formula	space group	theory	result
Pd3Ni2Ti4	C2/m	r2SCAN	zz component of the Ni electric-field-gradient tensor in its principal axis system -2.44 ×10²¹ V/m²; EFG asymmetry parameter η at the Ni site 0.80; magnitude of e²qQ/h at the Ni site 9.55 MHz; maximum nickel nuclear quadrupole resonance (NQR) frequency 5.27 MHz
SrHfP2	R3m	r2SCAN	zz component of the Sr electric-field-gradient tensor in its principal axis system -7.24 ×10²¹ V/m²; EFG asymmetry parameter η at the Sr site 0.00; magnitude of e²qQ/h at the Sr site 53.4 MHz; maximum strontium nuclear quadrupole resonance (NQR) frequency 8.90 MHz; zz component of the Hf electric-field-gradient tensor in its principal axis system -5.56 ×10²¹ V/m²; EFG asymmetry parameter η at the Hf site 0.00